1. orthorhombic In3P2As (#21): GFN1-xTB (tight binding) S-wave velocity of the polycrystalline material 2.076 km s⁻¹, Debye temperature from elastic constants 231.5 K
2. CrB-type YGe (#63): PET-OMat-S (machine-learned potential) V/N 23.0 Å^3/atom
3. trigonal TaWS2Se2 (#156), +2% (0001) biaxial strain: rVV10 softest optical mode frequency at q = 0 (negative if unstable) 18.74 cm^-1
4. orthorhombic CsNa2Bi (#59), at a pressure of 6 GPa: PET-OMAD-S (machine-learned potential) (remark: doubtful: the result may have an error that comes from the set-up or the analysis; without LO-TO splitting) highest Γ-point phonon frequency 170 cm^-1
5. hexagonal Sc2ZnC (#194): r2SCAN ΔHf -0.47 eV/atom
6. rhombohedral Na2CaPbBr6 (#146): PBEsol (remark: doubtful) harmonic average of the effective mass of holes over crystal directions 2.105 m₀
7. rhombohedral Al4P2AsSb (#160): PET-OMAD-S (machine-learned potential) V/N 23.0 Å^3/atom
8. tetragonal SnSi5 (#119), uniaxial strain ∥ [110]: +2.4%: r2SCAN V/N 22.5 Å^3/atom